Calculated properties

DFT-LDA gives MgY2ScC (space group P4/mmm) a DOS within ~0.4 eV of E_F of 0.935 states/eV per atom.

MS1 gives Ti5IrGa2 (space group I4/mmm) a DOS within ~0.2 eV of E_F of 0.637 states/eV per atom.

vdW-DF3-opt2 gives a neutral N vacancy (site 3 of 3) in Sc6N5 (space group C2/m) (33-atom cell, Sc-rich) (remark: doubtful: it includes the strain energy of another functional's geometry) a formation energy E_f of 0.15 eV.

GGA-PBEsol gives Lu5Sc3C6 (space group P1) a cell volume per atom of 14.4 Å^3/atom.